Calculated properties

Q: What does SOGGA give for Cu2Al2SeS3 (#5) (uniaxial strain ∥ [010]: +2%, transverse dimensions constant)?
A: The energy relative to the unstrained cell is 2.454 meV/atom and the uniaxial stress, positive in tension is 2.238 GPa.

Task: estimate the GGA-PBEsol result for Cs2HgPbS4 (#5) (remark: doubtful).
Answer: static permittivity 13.9